Simulation summary

Within HSE06 ΔSCF on r²SCAN geometries, a Ga atom (with a share of the trapped electrons; neighbours O at 1.83, 1.86 and 1.94 Å; nearest metal Ga at 2.39 Å; 1.69 Å from the defect) at an O vacancy (charge 0; the missing O was bonded to 2 Ga and 1 Zn; nearest metals Ga at 1.7 Å, Ga at 1.7 Å, Zn at 2.8 Å, Ga at 3.2 Å and Ga at 3.3 Å) in amorphous multicomponent oxide with In, Ga and Zn cations in a mole ratio of 1:3:2 (remark: not checked against measurements; a learned potential made the glass) is found to have a core-level Ga 2p binding-energy shift (relative to its element's mean in the defect-free film) of -0.33 eV.
A Ga atom (with a share of the trapped electrons; neighbours O at 1.86, 1.88 and 2.13 Å; nearest metal Ga at 2.58 Å; 1.56 Å from the defect) at an O vacancy holding one H (charge -1; as H on metal; the missing O was bonded to 1 In and 2 Ga; nearest metals Ga at 1.6 Å, Ga at 1.6 Å, In at 2.3 Å, In at 3.4 Å and Ga at 3.6 Å) in amorphous indium-gallium oxide (1:1 In:Ga) was studied in LAK ΔSCF on r²SCAN geometries (remark: not checked against measurements; a learned potential made the glass; metals trap two of the electrons, and in HSE06 such forms are almost never as stable as charge +1; without the cell's charged background, about 0.2 eV higher per unit of positive charge), where its core-level Ga 2p binding-energy shift (relative to its element's mean in the defect-free film) equals -0.27 eV.
A Ga atom (with a share of the trapped electrons; neighbours O at 1.85, 1.88 and 1.90 Å; nearest metal Zn at 2.49 Å; 4.39 Å from the defect) at interstitial H (charge -1; as a hydroxyl; nearest metals Ga at 2.3 Å, Zn at 2.4 Å, Ga at 2.5 Å, Ga at 2.5 Å and Zn at 2.7 Å) in amorphous gallium-zinc oxide (2:1 Ga:Zn) was studied in HSE06 ΔSCF on r²SCAN geometries (remark: not checked against measurements; a learned potential made the glass; metals trap two of the electrons; includes a lasting rearrangement of the glass; without the cell's charged background, about 0.2 eV higher per unit of positive charge), where its core-level Ga 2p binding-energy shift (relative to its element's mean in the defect-free film) equals -0.51 eV.
A Ga atom (bonded to 4 N at 1.84 to 2.03 Å; 1.8 Å from the defect's centre; 1.3 Å into the GaN from the interface at the N face (000-1) of GaN) at an N dangling bond (backed by three Ga) (charge -1; 0.8 Å into the GaN from the interface at the N face (000-1) of GaN) in a stack of Si3N4 on the polar faces of GaN was studied in HSE06 ΔSCF (remark: atoms' shifts narrowly missed their lab check; one small model of the interface), where its core-level Ga 2p binding-energy shift (relative to the same atom without the defect) equals -1.02 eV.
Within LAK ΔSCF on r²SCAN geometries, a metal with a share of the trapped electrons at an O vacancy (charge 0) in amorphous Ga-Zn oxide (Ga:Zn = 1:1) (remark: not checked against measurements; a learned potential made the glass; some sites include a lasting rearrangement of the glass) is found to have a core-level Ga 2p binding-energy shift (relative to its element's mean in the defect-free film, mean over 38 sites where that is Ga) of -0.31 eV, a core-level Ga 2p binding-energy shift (relative to its element's mean in the defect-free film, lowest of 38 sites where that is Ga) of -1.00 eV, a core-level Ga 2p binding-energy shift (relative to its element's mean in the defect-free film, highest of 38 sites where that is Ga) of 0.18 eV, a scatter (1σ) of the core-level Ga 2p binding-energy shift (over 38 sites where that is Ga) of 0.27 eV, a core-level Zn 2p binding-energy shift (relative to its element's mean in the defect-free film, mean over 21 sites where that is Zn) of 0.13 eV and a core-level Zn 2p binding-energy shift (relative to its element's mean in the defect-free film, lowest of 21 sites where that is Zn) of -0.42 eV.
A Ga atom (with a share of the trapped electrons; neighbours O at 1.90, 2.07 and 2.23 Å; nearest metal Ga at 2.99 Å; 1.5 Å from the defect) at an O vacancy (charge 0; the missing O was bonded to 3 Ga; nearest metals Ga at 1.5 Å, Ga at 2.0 Å, Ga at 2.1 Å, In at 3.5 Å and Ga at 3.7 Å) in amorphous In-Ga oxide (In:Ga = 1:5) was studied in LAK ΔSCF on r²SCAN geometries (remark: not checked against measurements; a learned potential made the glass), where its core-level Ga 2p binding-energy shift (relative to its element's mean in the defect-free film) equals -0.66 eV.
Within HSE06 ΔSCF on r²SCAN geometries, an Ir dopant on a Ga site in GaN (charge +2, atom: Ga with 4 N at 1.92 to 2.02 Å, 3.2 Å from the defect) (remark: such values missed their lab check, which had only other elements) is found to have a core-level Ga 2p binding-energy shift (relative to the perfect crystal) of 0.88 eV.
A Ga atom (neighbours O at 1.77, 1.83, 1.85 and 2.10 Å; nearest metal Ga at 2.79 Å; 2.94 Å from the defect) at an O vacancy (charge +2; the missing O was bonded to 3 Ga; nearest metals Ga at 2.3 Å, Ga at 2.3 Å, Ga at 2.9 Å, Zn at 3.0 Å and Ga at 3.0 Å) in amorphous multicomponent oxide with In, Ga and Zn cations in a mole ratio of 1:4:1 was studied in HSE06 ΔSCF on r²SCAN geometries (remark: not checked against measurements; a learned potential made the glass; includes a lasting rearrangement of the glass; without the cell's charged background, about 0.2 eV higher per unit of positive charge), where its core-level Ga 2p binding-energy shift (relative to its element's mean in the defect-free film) equals 0.51 eV.
Within HSE06 ΔSCF on r²SCAN geometries, a Ga atom (with a share of the trapped electrons; neighbours O at 1.88, 1.89 and 1.92 Å; nearest metal Ga at 2.60 Å; 1.68 Å from the defect) at an O vacancy with one H 3.7 Å away (charge -1; as H on metal; the missing O was bonded to 1 In, 1 Ga and 2 Zn; the metals nearest to the vacant site are Ga at 1.2 Å, Ga at 1.7 Å, Ga at 2.8 Å, Zn at 3.0 Å and In at 3.3 Å) in amorphous InGaZnO4 quenched at 3 K/ps (remark: not checked against measurements; a learned potential made the glass; it may ionize in a larger cell; metals trap two of the electrons, and in HSE06 such forms are almost never as stable as charge +1; without the cell's charged background, about 0.2 eV higher per unit of positive charge) is found to have a core-level Ga 2p binding-energy shift (relative to its element's mean in the defect-free film) of -1.01 eV.
A Ga atom (with a share of the trapped electrons; neighbours O at 1.91, 1.93 and 1.94 Å; nearest metal Zn at 2.54 Å; 1.44 Å from the defect) at an O vacancy with one H 2.1 Å away (charge -1; as H on metal; the missing O was bonded to 1 Ga and 2 Zn; the metals nearest to the vacant site are Ga at 1.4 Å, Zn at 1.7 Å, Zn at 1.7 Å, Zn at 2.9 Å and Ga at 3.2 Å) in amorphous gallium-zinc oxide (1:5 Ga:Zn) was studied in r²SCAN ΔSCF (remark: not checked against measurements; a learned potential made the glass; metals trap two of the electrons, and in HSE06 such forms are almost never as stable as charge +1; without the cell's charged background, about 0.2 eV higher per unit of positive charge), where its core-level Ga 2p binding-energy shift (relative to its element's mean in the defect-free film) equals -0.35 eV.
Within HSE06 ΔSCF on r²SCAN geometries, a Ga atom (neighbours O at 1.87, 1.92, 1.96 and 2.00 Å; H at 1.70 Å; nearest metal In at 3.05 Å; 1.7 Å from the defect) at an O vacancy with one H 2.7 Å away (charge -1; as H on metal; the missing O was bonded to 1 In and 2 Ga; the metals nearest to the vacant site are Ga at 0.8 Å, In at 2.3 Å, Ga at 2.8 Å, Ga at 3.2 Å and Ga at 3.5 Å) in amorphous In-Ga oxide (In:Ga = 1:2) (remark: not checked against measurements; a learned potential made the glass; metals trap two of the electrons, and in HSE06 such forms are almost never as stable as charge +1; without the cell's charged background, about 0.2 eV higher per unit of positive charge) is found to have a core-level Ga 2p binding-energy shift (relative to its element's mean in the defect-free film) of -0.29 eV.
Within r²SCAN ΔSCF, a Ga atom (with a share of the trapped electrons; neighbours O at 1.88, 1.92 and 1.93 Å; nearest metal Zn at 2.51 Å; 1.66 Å from the defect) at an O vacancy holding one H (charge -1; as H on metal; the missing O was bonded to 1 In, 1 Ga and 2 Zn; nearest metals Zn at 1.5 Å, Ga at 1.7 Å, Zn at 2.0 Å, In at 2.6 Å and Ga at 3.5 Å) in amorphous multicomponent oxide with In, Ga and Zn cations in a mole ratio of 1:3:6 (remark: not checked against measurements; a learned potential made the glass; metals trap two of the electrons, and in HSE06 such forms are almost never as stable as charge +1; without the cell's charged background, about 0.2 eV higher per unit of positive charge) is found to have a core-level Ga 2p binding-energy shift (relative to its element's mean in the defect-free film) of -0.45 eV.